Relaxed structures from a DFT study of Fe on Si's site at the Si core of the basal 90° Shockley partial in SiC (P63mc)

They can include metastable forms and reference structures, such as a clean host or a free molecule. Learned potentials proposed many of the starting structures, and made any amorphous part.

The defect in the dipole's cell (C448FeSi447, charge -1, net moment 3 μB), relaxed in r2SCAN:
896
Lattice="19.5527 -20.1928 -1.5565 17.7566 20.1928 1.5522 0 0 12.3107" pbc="T T T"
Si 8.975 -2.386 -0.185
C 8.89 -5.503 -0.064
C 17.574 -17.966 -0.015
Si 19.364 -17.343 -0.01
C 19.452 -15.45 -0.011
Si 15.933 -14.798 -0.011
Si 21.239 -14.824 -0.012
C 15.968 -12.906 -0.011
C 21.282 -12.921 -0.013
Si 14.203 -12.277 -0.013
Si 19.51 -12.288 -0.012
Si 24.852 -12.309 -0.019
C 14.204 -10.402 -0.014
C 19.52 -10.396 -0.012
C 24.865 -10.399 -0.014
Si 12.429 -9.791 -0.015
Si 17.742 -9.766 -0.012
Si 23.084 -9.754 -0.012
Si 28.433 -9.762 -0.015
C 12.412 -7.916 -0.02
C 17.722 -7.873 -0.011
C 23.077 -7.845 -0.009
C 28.443 -7.836 -0.008
Si 8.884 -7.353 -0.036
Si 14.172 -7.283 -0.013
Si 19.492 -7.24 -0.01
Si 24.86 -7.196 -0.008
Si 30.237 -7.21 -0.012
C 14.132 -5.405 -0.009
C 19.439 -5.35 -0.008
C 24.834 -5.287 -0.003
C 30.266 -5.301 -0.013
Si 10.645 -4.887 -0.02
Si 5.409 -4.812 -0.021
Si 15.877 -4.748 -0.007
Si 21.206 -4.704 -0.009
Si 32.082 -4.694 -0.007
Si 26.627 -4.616 0.03
C 10.654 -3.056 -0.009
C 5.491 -2.925 -0.019
C 15.776 -2.857 0
C 21.09 -2.81 -0.013
C 32.169 -2.79 -0.01
Si 13.991 -2.254 0.003
Si 3.789 -2.238 0.011
Si 19.272 -2.197 -0.007
Si 24.669 -2.107 0.008
Si 30.379 -2.122 -0.02
C 13.787 -0.366 0.027
C 19.06 -0.312 -0.005
C 36.005 -0.304 -0.007
C 26.582 -2.694 0.086
C 4.054 -0.345 0.071
Si 5.931 0.243 0.123
Si 11.993 0.228 0.071
Si 27.182 0.547 0.429
Si 9.407 0.204 1.202
C 8.072 -3.027 1.362
Si 25.083 0.545 1.426
C 8.967 2.095 1.413
C 20.229 -17.98 1.532
Si 22.036 -17.362 1.536
C 22.118 -15.466 1.529
C 16.805 -15.432 1.527
Si 23.917 -14.851 1.522
Si 18.581 -14.809 1.527
C 13.324 -12.881 1.527
C 18.622 -12.912 1.527
C 23.952 -12.94 1.521
Si 16.854 -12.282 1.526
Si 22.177 -12.295 1.525
C 11.549 -10.408 1.525
C 16.86 -10.398 1.526
C 22.191 -10.395 1.527
C 27.539 -10.411 1.524
Si 9.773 -9.806 1.522
Si 15.084 -9.777 1.526
Si 20.408 -9.761 1.528
Si 25.76 -9.754 1.526
C 9.765 -7.94 1.51
C 15.064 -7.893 1.525
C 20.393 -7.861 1.529
C 25.763 -7.834 1.53
Si 11.531 -7.325 1.525
Si 16.826 -7.256 1.528
Si 22.17 -7.223 1.529
Si 27.551 -7.188 1.536
C 6.257 -5.454 1.515
C 11.51 -5.463 1.528
C 16.775 -5.371 1.531
C 22.122 -5.329 1.531
C 27.56 -5.274 1.549
Si 8.03 -4.876 1.457
Si 13.244 -4.787 1.529
Si 18.53 -4.725 1.531
Si 23.898 -4.671 1.531
Si 29.387 -4.66 1.538
C 2.889 -2.87 1.542
C 13.169 -2.896 1.541
C 18.416 -2.832 1.533
C 23.783 -2.777 1.529
C 29.459 -2.766 1.542
Si 6.373 -2.358 1.526
Si 11.398 -2.311 1.526
Si 16.614 -2.216 1.541
Si 21.948 -2.172 1.529
Si 33.117 -2.175 1.531
C 21.7 -0.29 1.523
C 33.357 -0.283 1.502
Si 19.902 0.329 1.536
Si 35.156 0.335 1.525
Si 29.929 0.389 1.536
C 14.383 2.177 1.55
C 19.726 2.221 1.54
Si 5.179 2.797 1.544
Si 10.753 2.757 1.515
Si 16.156 2.821 1.545
Si 21.472 2.866 1.537
Si 31.85 2.89 1.544
C 5.247 4.697 1.535
C 10.688 4.659 1.531
C 16.068 4.712 1.542
C 21.395 4.752 1.543
C 31.917 4.778 1.543
Si 7.055 5.308 1.509
Si 12.47 5.315 1.539
Si 17.839 5.355 1.541
Si 23.147 5.407 1.547
Si 28.421 5.457 1.545
C 7.076 7.229 1.527
C 12.444 7.225 1.541
C 17.798 7.251 1.542
C 23.116 7.288 1.545
C 28.424 7.325 1.541
Si 10.654 7.853 1.538
Si 16.013 7.869 1.543
Si 21.341 7.889 1.543
Si 26.649 7.917 1.545
C 10.658 9.769 1.543
C 16.007 9.764 1.544
C 21.328 9.768 1.542
C 26.644 9.78 1.537
Si 14.229 10.401 1.545
Si 19.558 10.397 1.543
Si 24.867 10.385 1.539
C 14.252 12.307 1.548
C 19.571 12.288 1.545
C 24.866 12.253 1.534
Si 16.04 12.93 1.548
Si 21.347 12.9 1.542
C 21.389 14.782 1.543
Si 27.664 -2.093 1.607
C 11.157 -0.421 1.592
C 1.343 -0.317 1.55
C 16.395 -0.331 1.557
Si 3.15 0.303 1.567
Si 14.574 0.284 1.582
C 3.351 2.194 1.551
C 30.08 2.286 1.559
C 24.901 2.399 1.554
Si 26.655 3 1.6
C 26.659 4.857 1.574
C 16.096 14.824 1.55
Si 17.89 15.45 1.55
C 18.004 17.347 1.556
Si 16.253 17.994 1.553
C 6.745 -0.522 1.759
C 28.172 -0.245 1.77
C 8.277 -0.527 2.472
Si 8.809 -2.357 2.905
Si 8.883 -7.34 3.045
C 8.879 -5.478 3.02
Si 10.619 -4.831 3.049
Si 24.682 -2.115 3.043
C 24.385 -0.235 3.004
C 30.823 -0.248 3.025
Si 22.55 0.361 3.048
Si 7.94 2.719 2.972
C 7.953 4.641 3.026
C 17.575 -17.964 3.066
Si 19.363 -17.341 3.069
C 19.451 -15.448 3.067
Si 15.946 -14.782 3.067
Si 21.238 -14.822 3.066
C 15.976 -12.896 3.066
C 21.281 -12.92 3.064
Si 14.206 -12.278 3.067
Si 19.509 -12.288 3.066
Si 24.854 -12.311 3.058
C 14.207 -10.403 3.066
C 19.52 -10.396 3.067
C 24.866 -10.4 3.064
Si 12.431 -9.795 3.063
Si 17.741 -9.767 3.066
Si 23.084 -9.755 3.066
Si 28.433 -9.761 3.065
C 12.419 -7.925 3.059
C 17.721 -7.874 3.067
C 23.077 -7.845 3.068
C 28.443 -7.835 3.075
Si 14.174 -7.284 3.062
Si 19.491 -7.24 3.068
Si 24.86 -7.197 3.069
Si 30.236 -7.207 3.079
C 14.135 -5.406 3.064
C 19.437 -5.351 3.07
C 24.833 -5.289 3.069
C 30.265 -5.292 3.09
Si 5.409 -4.817 3.065
Si 15.877 -4.746 3.07
Si 21.204 -4.705 3.069
Si 32.088 -4.697 3.078
Si 26.624 -4.619 3.075
C 5.496 -2.939 3.073
C 10.576 -2.936 3.056
C 15.773 -2.853 3.078
C 21.085 -2.813 3.069
C 32.185 -2.804 3.083
C 26.571 -2.69 3.075
Si 3.784 -2.247 3.081
Si 13.983 -2.248 3.085
Si 19.27 -2.197 3.073
Si 30.412 -2.11 3.078
C 13.702 -0.366 3.14
C 3.971 -0.349 3.111
C 19.052 -0.314 3.071
C 36.003 -0.302 3.074
Si 5.764 0.24 3.147
Si 0.502 0.321 3.093
Si 17.253 0.311 3.085
Si 32.564 0.359 3.057
C 6.066 2.131 3.067
C 11.663 2.119 3.086
C 17.071 2.204 3.081
C 22.348 2.249 3.081
C 32.71 2.255 3.076
C 27.524 2.381 3.145
Si 13.455 2.781 3.089
Si 18.827 2.843 3.077
Si 24.065 2.937 3.099
Si 34.481 2.869 3.077
Si 29.273 2.998 3.092
C 13.377 4.68 3.08
C 18.74 4.731 3.079
C 24.025 4.81 3.099
C 29.297 4.854 3.081
Si 9.758 5.278 3.065
Si 15.158 5.334 3.082
Si 20.501 5.374 3.08
Si 31.066 5.435 3.081
Si 25.778 5.452 3.103
C 9.757 7.206 3.076
C 15.122 7.238 3.082
C 20.462 7.264 3.081
C 25.766 7.32 3.088
Si 7.977 7.863 3.07
Si 13.333 7.859 3.082
Si 18.683 7.878 3.081
Si 23.992 7.907 3.084
Si 29.308 7.919 3.08
C 13.332 9.765 3.084
C 18.671 9.766 3.082
C 23.982 9.775 3.079
Si 11.553 10.417 3.083
Si 16.898 10.399 3.083
Si 22.211 10.392 3.08
C 11.57 12.338 3.089
C 16.919 12.297 3.085
C 22.216 12.273 3.08
Si 13.367 12.949 3.087
Si 18.699 12.919 3.084
Si 23.99 12.869 3.073
C 13.414 14.848 3.089
C 18.754 14.808 3.087
Si 20.538 15.428 3.085
Si 15.222 15.467 3.09
C 15.33 17.364 3.092
Si 18.91 17.98 3.095
Si 11.823 0.219 3.187
Si 27.876 0.568 3.453
Si 8.339 0.213 4.293
C 8.058 -3.006 4.496
Si 29.975 0.54 4.489
C 8.795 2.081 4.503
C 20.226 -17.978 4.609
Si 22.033 -17.359 4.612
C 22.116 -15.464 4.604
C 16.804 -15.433 4.606
Si 18.58 -14.81 4.607
Si 23.916 -14.849 4.597
C 13.322 -12.887 4.605
C 18.622 -12.913 4.606
C 23.952 -12.939 4.597
Si 16.855 -12.282 4.606
Si 22.176 -12.295 4.603
C 11.549 -10.409 4.602
C 16.86 -10.397 4.606
C 22.19 -10.395 4.605
C 27.538 -10.412 4.601
Si 9.773 -9.808 4.598
Si 15.084 -9.775 4.604
Si 20.409 -9.76 4.606
Si 25.76 -9.753 4.603
C 9.766 -7.943 4.583
C 15.063 -7.89 4.604
C 20.394 -7.86 4.607
C 25.761 -7.831 4.608
Si 11.529 -7.323 4.589
Si 16.825 -7.256 4.606
Si 22.171 -7.221 4.607
Si 27.546 -7.178 4.613
C 6.257 -5.46 4.597
C 11.509 -5.457 4.582
C 16.774 -5.37 4.609
C 22.127 -5.325 4.608
C 27.536 -5.248 4.625
Si 8.021 -4.867 4.556
Si 13.25 -4.798 4.603
Si 18.53 -4.725 4.61
Si 23.906 -4.666 4.607
Si 29.339 -4.6 4.615
C 2.891 -2.864 4.622
C 13.184 -2.917 4.613
C 18.416 -2.832 4.613
C 23.809 -2.765 4.599
C 29.337 -2.627 4.613
Si 11.417 -2.364 4.626
Si 6.376 -2.299 4.609
Si 16.616 -2.217 4.617
Si 21.955 -2.169 4.604
Si 33.129 -2.174 4.613
C 1.356 -0.316 4.643
C 16.41 -0.331 4.624
C 21.694 -0.29 4.584
C 33.374 -0.283 4.606
Si 14.6 0.286 4.64
Si 19.897 0.329 4.604
Si 35.161 0.337 4.617
Si 25.105 0.392 4.591
C 3.365 2.189 4.635
C 14.399 2.18 4.623
C 19.718 2.221 4.616
C 24.95 2.293 4.626
C 30.142 2.395 4.618
Si 10.684 2.684 4.599
Si 5.199 2.782 4.628
Si 16.164 2.824 4.621
Si 21.462 2.866 4.617
Si 31.889 2.936 4.618
C 10.654 4.618 4.61
C 5.254 4.687 4.616
C 16.072 4.713 4.619
C 21.39 4.753 4.619
C 26.656 4.845 4.641
C 31.94 4.811 4.618
Si 7.062 5.294 4.588
Si 12.453 5.295 4.616
Si 17.842 5.356 4.619
Si 23.138 5.421 4.625
Si 28.421 5.45 4.629
C 7.079 7.221 4.605
C 12.435 7.214 4.618
C 17.799 7.252 4.62
C 23.111 7.296 4.622
C 28.423 7.321 4.621
Si 10.652 7.853 4.615
Si 16.015 7.87 4.62
Si 21.338 7.892 4.621
Si 26.649 7.919 4.623
C 10.658 9.769 4.62
C 16.007 9.764 4.621
C 21.326 9.77 4.619
C 26.643 9.78 4.614
Si 14.23 10.403 4.622
Si 19.556 10.397 4.621
Si 24.868 10.387 4.616
C 14.252 12.309 4.625
C 19.57 12.288 4.623
C 24.867 12.258 4.611
Si 16.04 12.93 4.625
Si 21.346 12.899 4.62
C 16.097 14.824 4.627
C 21.388 14.78 4.622
Si 17.891 15.451 4.627
C 18.005 17.349 4.633
Si 16.253 17.994 4.631
Si 27.37 -2.056 4.671
C 6.593 -0.402 4.688
Si 3.176 0.298 4.668
Si 26.663 2.982 4.667
C 11.027 -0.534 4.836
C 26.86 -0.228 4.762
C 9.484 -0.554 5.513
Si 8.975 -2.386 5.97
C 17.571 -17.966 6.145
Si 19.362 -17.343 6.148
C 19.451 -15.45 6.146
Si 15.933 -14.797 6.143
Si 21.239 -14.824 6.145
C 15.969 -12.905 6.143
C 21.282 -12.921 6.143
Si 14.203 -12.277 6.144
Si 19.51 -12.288 6.144
Si 24.852 -12.309 6.136
C 14.204 -10.401 6.142
C 19.52 -10.396 6.144
C 24.865 -10.399 6.142
Si 12.429 -9.791 6.141
Si 17.742 -9.766 6.145
Si 23.083 -9.755 6.144
Si 28.433 -9.76 6.141
C 12.413 -7.916 6.136
C 17.722 -7.873 6.145
C 23.076 -7.846 6.146
C 28.443 -7.833 6.148
Si 8.884 -7.353 6.12
Si 14.172 -7.283 6.143
Si 19.492 -7.24 6.146
Si 24.858 -7.197 6.148
Si 30.235 -7.206 6.14
C 8.89 -5.503 6.092
C 14.132 -5.405 6.146
C 19.439 -5.35 6.148
C 30.263 -5.293 6.137
Si 10.646 -4.887 6.136
Si 5.409 -4.812 6.134
Si 15.877 -4.748 6.149
Si 21.206 -4.703 6.148
Si 32.081 -4.688 6.146
C 10.654 -3.056 6.146
C 5.49 -2.925 6.137
C 21.091 -2.809 6.147
C 32.167 -2.787 6.14
Si 30.376 -2.097 6.137
C 24.243 -0.258 6.111
C 30.688 -0.212 6.076
Si 22.5 0.353 6.134
Si 32.504 0.37 6.122
C 11.69 2.12 6.142
C 22.343 2.248 6.149
Si 7.952 2.723 6.091
C 7.957 4.644 6.126
Si 9.758 5.282 6.145
Si 7.977 7.863 6.147
C 24.829 -5.29 6.153
Si 26.618 -4.618 6.183
C 15.777 -2.857 6.156
C 26.556 -2.699 6.233
Si 13.992 -2.254 6.158
Si 3.789 -2.238 6.167
Si 19.272 -2.196 6.151
Si 24.649 -2.114 6.167
C 13.787 -0.366 6.183
C 4.053 -0.345 6.227
C 19.06 -0.311 6.156
C 36.005 -0.303 6.156
Si 11.993 0.228 6.226
Si 0.493 0.323 6.171
Si 17.247 0.311 6.167
C 6.097 2.14 6.184
C 17.069 2.204 6.163
C 32.702 2.258 6.154
C 27.506 2.372 6.206
Si 13.467 2.794 6.153
Si 18.828 2.841 6.159
Si 24.065 2.937 6.152
Si 34.477 2.868 6.158
Si 29.262 2.953 6.169
C 13.382 4.687 6.156
C 18.741 4.729 6.159
C 24.024 4.809 6.154
C 29.29 4.827 6.164
Si 15.161 5.338 6.157
Si 20.502 5.373 6.16
Si 31.059 5.425 6.159
Si 25.779 5.452 6.174
C 9.758 7.209 6.153
C 15.124 7.239 6.158
C 20.462 7.264 6.16
C 25.765 7.321 6.161
Si 13.334 7.858 6.156
Si 18.684 7.878 6.16
Si 23.992 7.907 6.16
Si 29.308 7.918 6.159
C 13.334 9.763 6.159
C 18.671 9.766 6.16
C 23.982 9.775 6.156
Si 11.555 10.413 6.16
Si 16.898 10.399 6.161
Si 22.211 10.392 6.158
C 11.576 12.328 6.165
C 16.919 12.298 6.163
C 22.216 12.272 6.158
Si 13.369 12.948 6.166
Si 18.699 12.919 6.162
Si 23.991 12.867 6.152
C 13.419 14.845 6.17
C 18.753 14.81 6.165
Si 20.539 15.431 6.164
Si 15.225 15.466 6.168
C 15.338 17.362 6.171
Si 18.911 17.98 6.176
Si 5.931 0.243 6.278
Si 27.181 0.549 6.469
Si 9.407 0.204 7.357
C 8.072 -3.027 7.518
Si 8.03 -4.877 7.612
Si 25.108 0.547 7.566
C 8.967 2.095 7.568
C 20.227 -17.981 7.69
Si 22.035 -17.363 7.692
C 22.117 -15.467 7.685
C 16.799 -15.435 7.683
Si 23.917 -14.851 7.677
Si 18.577 -14.811 7.683
C 13.326 -12.885 7.682
C 18.62 -12.914 7.682
C 23.952 -12.94 7.677
Si 16.852 -12.285 7.682
Si 22.177 -12.295 7.681
C 11.549 -10.41 7.68
C 16.859 -10.399 7.682
C 22.191 -10.395 7.683
C 27.539 -10.411 7.679
Si 9.773 -9.808 7.678
Si 15.083 -9.778 7.682
Si 20.408 -9.761 7.684
Si 25.76 -9.753 7.681
C 9.765 -7.942 7.666
C 15.064 -7.893 7.681
C 20.393 -7.861 7.685
C 25.763 -7.833 7.685
Si 11.53 -7.326 7.68
Si 16.825 -7.257 7.684
Si 22.17 -7.223 7.685
Si 27.55 -7.185 7.692
C 6.257 -5.455 7.671
C 11.51 -5.463 7.684
C 16.775 -5.371 7.687
C 22.123 -5.329 7.688
C 27.558 -5.269 7.703
Si 13.243 -4.787 7.684
Si 18.53 -4.725 7.687
Si 23.899 -4.67 7.691
Si 29.388 -4.661 7.694
C 2.888 -2.87 7.697
C 13.169 -2.896 7.696
C 18.416 -2.832 7.69
C 23.785 -2.776 7.695
C 29.465 -2.778 7.695
Si 6.373 -2.358 7.681
Si 11.398 -2.311 7.681
Si 16.615 -2.216 7.697
Si 21.95 -2.171 7.691
Si 33.109 -2.174 7.686
Si 27.675 -2.08 7.725
C 11.157 -0.421 7.747
C 1.343 -0.317 7.708
C 16.395 -0.331 7.714
C 21.705 -0.29 7.692
C 28.212 -0.306 7.657
C 33.342 -0.281 7.671
Si 3.149 0.303 7.724
Si 14.574 0.284 7.738
Si 19.905 0.329 7.699
Si 35.147 0.336 7.688
Si 29.901 0.402 7.653
C 3.351 2.194 7.707
C 14.383 2.177 7.705
C 19.727 2.222 7.697
C 30.083 2.292 7.693
C 24.907 2.395 7.696
Si 5.179 2.797 7.7
Si 10.753 2.757 7.67
Si 16.156 2.821 7.701
Si 21.474 2.865 7.695
Si 31.844 2.894 7.692
C 5.247 4.697 7.691
C 10.688 4.659 7.686
C 16.068 4.712 7.698
C 21.396 4.752 7.699
C 31.92 4.781 7.695
C 26.655 4.866 7.712
Si 7.054 5.308 7.664
Si 12.47 5.315 7.695
Si 17.839 5.355 7.698
Si 23.149 5.406 7.704
Si 28.423 5.452 7.706
C 7.076 7.229 7.683
C 12.443 7.225 7.696
C 17.798 7.251 7.698
C 23.118 7.287 7.7
C 28.426 7.323 7.697
Si 10.654 7.853 7.693
Si 16.013 7.869 7.698
Si 21.343 7.888 7.699
Si 26.65 7.914 7.701
C 10.658 9.77 7.698
C 16.007 9.764 7.7
C 21.328 9.767 7.697
C 26.644 9.779 7.692
Si 14.229 10.402 7.7
Si 19.558 10.397 7.699
Si 24.868 10.384 7.694
C 14.252 12.307 7.704
C 19.572 12.288 7.7
C 24.866 12.253 7.69
Si 16.04 12.93 7.703
Si 21.347 12.9 7.698
C 16.096 14.823 7.707
C 21.389 14.782 7.699
Si 17.89 15.45 7.706
C 18.004 17.347 7.712
Si 16.253 17.994 7.71
Si 26.665 3.003 7.754
C 6.745 -0.522 7.914
C 8.278 -0.527 8.627
Si 8.809 -2.357 9.061
Si 7.941 2.719 9.127
C 17.565 -17.966 9.221
Si 19.357 -17.343 9.225
C 19.448 -15.45 9.222
Si 15.936 -14.792 9.222
Si 21.236 -14.823 9.222
C 15.972 -12.904 9.222
C 21.28 -12.921 9.22
Si 14.204 -12.281 9.222
Si 19.508 -12.289 9.222
Si 24.854 -12.311 9.214
C 14.206 -10.405 9.221
C 19.52 -10.396 9.222
C 24.867 -10.4 9.22
Si 12.431 -9.796 9.218
Si 17.741 -9.768 9.222
Si 23.085 -9.754 9.221
Si 28.433 -9.76 9.22
C 12.419 -7.926 9.214
C 17.721 -7.874 9.223
C 23.079 -7.844 9.224
C 28.443 -7.835 9.23
Si 8.883 -7.34 9.2
Si 14.174 -7.284 9.218
Si 19.491 -7.241 9.224
Si 24.863 -7.194 9.224
Si 30.236 -7.21 9.234
C 8.879 -5.479 9.175
C 14.135 -5.406 9.219
C 19.438 -5.351 9.226
C 24.839 -5.285 9.226
C 30.266 -5.302 9.244
Si 5.409 -4.817 9.22
Si 10.619 -4.832 9.204
Si 15.876 -4.746 9.226
Si 21.204 -4.705 9.226
Si 32.084 -4.696 9.232
Si 26.633 -4.605 9.234
C 5.496 -2.939 9.228
C 10.576 -2.936 9.211
C 15.773 -2.853 9.233
C 21.086 -2.814 9.227
C 32.177 -2.801 9.236
C 26.593 -2.669 9.233
Si 3.784 -2.248 9.236
Si 13.982 -2.248 9.24
Si 19.271 -2.198 9.23
Si 24.707 -2.109 9.204
Si 30.392 -2.12 9.234
C 19.053 -0.314 9.23
C 35.997 -0.303 9.234
C 24.442 -0.227 9.168
C 30.746 -0.248 9.186
Si 17.253 0.311 9.242
Si 22.58 0.363 9.211
Si 32.519 0.365 9.217
C 6.067 2.131 9.223
C 11.663 2.119 9.242
C 17.073 2.204 9.237
C 22.359 2.25 9.236
C 32.69 2.254 9.233
Si 13.455 2.782 9.245
Si 18.829 2.843 9.234
Si 34.468 2.867 9.233
Si 29.229 2.951 9.232
C 7.953 4.641 9.181
C 13.377 4.68 9.236
C 18.741 4.731 9.235
C 29.302 4.836 9.235
Si 9.758 5.279 9.22
Si 15.158 5.334 9.237
Si 20.503 5.374 9.237
Si 31.058 5.427 9.234
C 9.757 7.207 9.231
C 15.122 7.238 9.237
C 20.463 7.264 9.237
C 25.769 7.315 9.244
Si 7.977 7.863 9.225
Si 13.333 7.86 9.237
Si 18.684 7.878 9.236
Si 23.995 7.904 9.239
Si 29.309 7.915 9.236
C 13.332 9.765 9.239
C 18.672 9.766 9.237
C 23.983 9.773 9.234
Si 11.553 10.418 9.237
Si 16.899 10.399 9.238
Si 22.212 10.391 9.236
C 11.57 12.339 9.242
C 16.919 12.297 9.241
C 22.217 12.272 9.235
Si 18.699 12.919 9.24
Si 23.991 12.869 9.229
Si 13.366 12.951 9.241
C 13.412 14.85 9.243
C 18.753 14.808 9.243
Si 20.538 15.428 9.24
Si 15.219 15.468 9.244
C 15.326 17.366 9.246
C 13.701 -0.366 9.295
C 3.972 -0.349 9.266
Si 5.765 0.24 9.302
Si 11.823 0.219 9.342
Si 0.498 0.321 9.25
C 27.503 2.42 9.263
Si 24.08 2.933 9.253
C 24.031 4.807 9.252
Si 25.788 5.443 9.259
Si 18.909 17.98 9.251
Fe 27.849 0.421 9.488
Si 8.34 0.213 10.449
C 9.766 -7.944 10.738
Si 11.529 -7.323 10.744
C 11.509 -5.458 10.737
Si 8.021 -4.868 10.711
C 8.058 -3.006 10.651
C 21.707 -0.291 10.737
Si 29.873 0.498 10.662
C 8.795 2.081 10.658
Si 7.062 5.294 10.743
C 20.226 -17.979 10.762
Si 22.032 -17.36 10.766
C 22.116 -15.465 10.759
C 16.798 -15.438 10.761
Si 18.577 -14.812 10.762
Si 23.916 -14.849 10.752
C 13.321 -12.892 10.761
C 18.62 -12.914 10.761
C 23.952 -12.939 10.752
Si 16.852 -12.285 10.761
Si 22.176 -12.295 10.758
C 11.55 -10.41 10.757
C 16.859 -10.399 10.761
C 22.191 -10.394 10.76
C 27.539 -10.412 10.756
Si 9.773 -9.809 10.752
Si 15.083 -9.776 10.759
Si 20.409 -9.76 10.761
Si 25.761 -9.753 10.759
C 15.063 -7.891 10.759
C 20.395 -7.859 10.762
C 25.762 -7.832 10.764
Si 16.825 -7.256 10.761
Si 22.173 -7.22 10.762
Si 27.546 -7.178 10.769
C 6.258 -5.461 10.752
C 16.774 -5.371 10.764
C 22.13 -5.323 10.764
C 27.54 -5.25 10.782
Si 13.25 -4.798 10.758
Si 18.529 -4.725 10.765
Si 23.911 -4.662 10.763
Si 29.346 -4.615 10.772
C 2.891 -2.865 10.777
C 13.183 -2.918 10.768
C 18.414 -2.833 10.768
C 23.821 -2.761 10.755
C 29.356 -2.666 10.775
Si 11.417 -2.364 10.781
Si 6.377 -2.299 10.764
Si 16.616 -2.217 10.772
Si 21.963 -2.17 10.759
Si 33.12 -2.176 10.765
Si 27.43 -2.029 10.828
C 6.594 -0.402 10.843
C 1.358 -0.317 10.797
C 16.408 -0.331 10.779
C 33.344 -0.283 10.761
Si 3.177 0.298 10.823
Si 14.599 0.286 10.795
Si 19.905 0.328 10.758
Si 35.145 0.335 10.772
Si 25.194 0.415 10.756
C 3.365 2.188 10.79
C 14.399 2.18 10.778
C 19.724 2.221 10.771
C 24.958 2.299 10.787
C 30.095 2.352 10.78
Si 10.683 2.684 10.754
Si 5.199 2.782 10.783
Si 16.164 2.824 10.776
Si 21.469 2.866 10.771
Si 31.854 2.914 10.773
Si 26.685 2.956 10.798
C 10.654 4.618 10.766
C 5.254 4.687 10.771
C 16.072 4.714 10.775
C 21.394 4.753 10.775
C 26.661 4.836 10.805
C 31.925 4.793 10.774
Si 12.453 5.295 10.772
Si 17.842 5.356 10.774
Si 23.144 5.418 10.779
Si 28.424 5.437 10.778
C 7.079 7.221 10.76
C 12.435 7.214 10.774
C 17.799 7.252 10.775
C 23.114 7.294 10.777
C 28.426 7.314 10.776
Si 10.652 7.854 10.77
Si 16.014 7.87 10.775
Si 21.34 7.891 10.776
Si 26.652 7.912 10.779
C 10.658 9.77 10.775
C 16.007 9.765 10.777
C 21.327 9.769 10.775
C 26.644 9.776 10.77
Si 14.23 10.404 10.777
Si 19.557 10.397 10.776
Si 24.869 10.385 10.771
C 14.251 12.31 10.78
C 19.571 12.287 10.778
C 24.867 12.257 10.767
Si 16.039 12.931 10.78
Si 21.346 12.899 10.775
C 16.095 14.825 10.782
C 21.388 14.78 10.777
Si 17.89 15.452 10.783
C 18.002 17.35 10.789
Si 16.249 17.995 10.787
C 11.026 -0.534 10.991
C 26.975 -0.224 11.071
C 9.484 -0.554 11.668
C 30.633 -0.231 12.245
Si 7.952 2.723 12.246
C 24.271 -0.249 12.255
Si 0.493 0.322 12.322
Si 17.247 0.311 12.32
Si 22.518 0.354 12.28
Si 32.482 0.365 12.282
C 6.098 2.14 12.339
C 11.69 2.12 12.297
C 17.07 2.204 12.317
C 22.349 2.249 12.306
C 32.685 2.251 12.309
Si 13.467 2.794 12.308
Si 18.829 2.841 12.312
Si 24.071 2.939 12.306
Si 29.25 2.941 12.334
Si 34.468 2.864 12.312
C 7.957 4.644 12.281
C 13.382 4.687 12.311
C 18.741 4.729 12.313
C 24.026 4.81 12.312
C 29.288 4.818 12.324
Si 9.759 5.282 12.3
Si 15.161 5.337 12.312
Si 20.503 5.373 12.314
Si 25.784 5.443 12.33
Si 31.054 5.419 12.314
C 9.758 7.209 12.308
C 15.124 7.239 12.313
C 20.462 7.264 12.315
C 25.768 7.315 12.321
Si 7.977 7.863 12.302
Si 13.335 7.858 12.312
Si 18.684 7.878 12.315
Si 23.994 7.904 12.316
Si 29.308 7.917 12.312
C 13.334 9.762 12.314
C 18.671 9.766 12.315
C 23.983 9.773 12.311
Si 11.556 10.412 12.316
Si 16.898 10.399 12.316
Si 22.211 10.391 12.313
C 11.576 12.326 12.321
C 16.918 12.298 12.318
C 22.217 12.272 12.313
Si 13.368 12.947 12.321
Si 18.699 12.919 12.317
Si 23.991 12.866 12.307
C 13.418 14.846 12.324
C 18.753 14.81 12.32
Si 20.538 15.431 12.319
Si 15.223 15.466 12.323
C 15.332 17.364 12.326
Si 18.911 17.98 12.331
C 27.501 2.365 12.395
